DFT results

compound, case, method, remark, result
"Hf(OEt)4 adsorbed on Mo(110), with half a layer of O in threefold hollows (2×1)", "molecular adsorption, coverage 0.55 nm⁻²", r2SCAN+rVV10, -, "shortest interfacial O-Mo bond, adsorbate O to substrate Mo 2.18 Å; shortest interfacial Hf-O bond, adsorbate Hf to substrate O 2.21 Å; maximum adsorption-induced Hf–O bond length change 0.283 Å; maximum adsorption-induced C–O bond length change 0.064 Å"
Hf(OEt)4 adsorbed on bare β-Mo2N(001), "molecular adsorption, coverage 0.69 nm⁻²", r2SCAN+rVV10, "the surface is metastable, as it has a lower form", "shortest interfacial O-Mo bond, adsorbate O to substrate Mo 2.16 Å; maximum adsorption-induced Hf–O bond length change 0.170 Å; maximum adsorption-induced C–O bond length change 0.020 Å; maximum adsorption-induced C–H bond length change 0.015 Å"